When the reaction Ru(dmpd)* + H2 → RuH(dmpd)* + H* (with that H on an atom that held the fragment) on methylated amorphous SiO2 (a model of SiOCH), with 2.8 Si-CH3 and 1.4 OH per nm², carrying the product of O-H* + Ru(dmpd)2 → O-Ru(dmpd)* + Hdmpd (1.45 nm² cell, gas at 10 Pa) is calculated with transition-state theory on r²SCAN+rVV10 (remark: not checked against measurements; one patch of a glass that a learned potential made; the precursor's own reaction is doubtful; the product can fall back, so it assumes a further step that takes 1 s; the slab may have a lower form), the log10 of the net rate per site in s⁻¹, ignoring competing reactions (150 °C) is -16.4, the log10 of the net rate per site in s⁻¹, ignoring competing reactions (250 °C) is -15.2, the log10 of the net rate per site in s⁻¹, ignoring competing reactions (350 °C) is -14.5 and the log10 of the net rate per site in s⁻¹, ignoring competing reactions (450 °C) is -13.9.
When the reaction Ru(dmbd)(CO)3 → Ru(dmbd)(CO)2* + CO (Ru(dmbd)(CO)3 = tricarbonyl(2,3-dimethylbutadiene)ruthenium) on β-Si3N4(0001) surface terminated with 6.0 Si-H and 6.0 NH groups per nm² (1.50 nm² cell, gas at 10 Pa) is calculated with transition-state theory on HSE06-D3(BJ)//r²SCAN+rVV10 (remark: r2SCAN+rVV10 missed its lab check on sticking probabilities), the Arrhenius activation energy of the reaction from the adsorbed state (250 °C) is 2.11 eV, the log10 of the rate constant of the reaction from the adsorbed state in s⁻¹ (250 °C) is -6.1, the log10 of the reverse rate constant in s⁻¹ (250 °C) is 8.6 and the log10 of the reaction probability per collision (250 °C) is -18.2.
We ran r²SCAN+rVV10 on acetone adsorbed on amorphous HfO2 with 6.7 OH/nm² (1.19 nm² cell) (remark: not checked against measurements; one patch of a glass that a learned potential made) and found that its molecular adsorption energy (negative if bound) is -1.06 eV.
We ran transition-state theory on optB88-vdW//r²SCAN+rVV10 on MoO2Cl2 adsorbed on a full inhibitor layer of acetic acid (bound by AcOH → C2H3O2* + ½ H2; 6.7 per nm²), less one molecule per cell, on clean (111) facet of Cu (1.48 nm² cell) (remark: not checked against measurements; a small barrier may precede the bound state; the inhibitors move aside, over an unknown barrier; with estimated vibrations) and found that its Arrhenius activation energy of molecular desorption (400 °C) is 1.11 eV, its log10 of the rate constant of molecular desorption in s⁻¹ (250 °C) is 6.7, its log10 of the rate constant of molecular desorption in s⁻¹ (400 °C) is 9.1 and its log10 of the rate constant of molecular desorption in s⁻¹ (550 °C) is 10.6.
When the reaction Hf(NMe2)4 → C8H23HfN4* + H* (by C-H scission; Hf(NMe2)4 = tetrakis(dimethylamido)hafnium) at a full inhibitor layer of diethyl disulfide (bound by Et2S2 → 2 C2H5S*; 2.7 per nm²), less one molecule per cell, on clean (110) facet of W (1.48 nm² cell, gas at 10 Pa) is calculated with transition-state theory on rev-vdW-DF2//r²SCAN+rVV10 (remark: not checked against measurements; an unconfirmed saddle; assumes that the H is carried off; with estimated vibrations), the log10 of the net rate per site in s⁻¹, ignoring competing reactions (150 °C) is -4.4, the log10 of the net rate per site in s⁻¹, ignoring competing reactions (250 °C) is -4.9 and the log10 of the net rate per site in s⁻¹, ignoring competing reactions (350 °C) is -5.2.
We ran rev-vdW-DF2//r²SCAN+rVV10 on bis(cyclopentadienyl)cobalt adsorbed on a full inhibitor layer of acetylacetone (enol) (bound by Hacac → C5H7O2* + ½ H2; 2.5 per nm²), less one molecule per cell, on clean (0001) facet of Ru (1.57 nm² cell) (remark: not checked against measurements) and found that its molecular adsorption energy (negative if bound) is -1.10 eV.
We ran rev-vdW-DF2//r²SCAN+rVV10 on the reaction Ru(cymene)(chd) → Ru(cymene)* + chd* (Ru(cymene)(chd) = (1,3-cyclohexadiene)(p-cymene)ruthenium) at a full inhibitor layer of bis(dimethylamino)dimethylsilane (bound by SiMe2(NMe2)2 → SiC4H12N* + C2H6N*; 1.1 per nm²) on pristine TiN(100) (1.78 nm² cell) (remark: not checked against measurements; a spectator ligand has slipped on or left its metal; other bonds change too) and found that its reaction energy (from the separated reactants to the adsorbed products) is 0.47 eV.
When MoO2Cl2 adsorbed on a full inhibitor layer of CF3C2H4SH (bound by CF3C2H4SH → C3H4SF3* + ½ H2; 5.9 per nm²), less one molecule per cell, on bare Mo(110) (1.54 nm² cell, gas at 10 Pa) is calculated with transition-state theory on r²SCAN+rVV10 (remark: not checked against measurements; it binds more strongly between the inhibitors; the reference layer relaxed to a lower form; with estimated vibrations), the log10 of the equilibrium fractional coverage by the intact molecule, ignoring reactions (400 °C) is -9.9.
We ran rev-vdW-DF2//r²SCAN+rVV10 on the reaction N-H* + MoO2Cl2 → N-MoO2Cl* + HCl on Si(100)-(2×1) surface with one NH2 and one H per dimer and all NH2 groups aligned on one side of the row (1.18 nm² cell) (remark: r2SCAN+rVV10 missed its lab check on barriers) and found that its activation barrier (from the adsorbed state) is 0.48 eV and its transition-state energy (relative to the separated reactants) is -0.60 eV.